Calculated properties

hybrid DFT (HSE06) gives a V_O carrying 2 extra H atoms near the amorphous Al2O3/orthorhombic Hf0.5Zr0.5O2(100) interface (0.0 Å into the amorphous Al2O3 from interface 1) (remark: one site in one model; shallow levels aren't counted; the passivant doesn't stay bonded at the defect; a nearby site is lower; a lower state of another sort isn't counted; its depth differs with its charge) a most stable charge state for EF at the valence band maximum of orthorhombic Hf0.5Zr0.5O2 of 4 e and a preferred charge state with EF at the bottom of the conduction band of orthorhombic Hf0.5Zr0.5O2 of -2 e.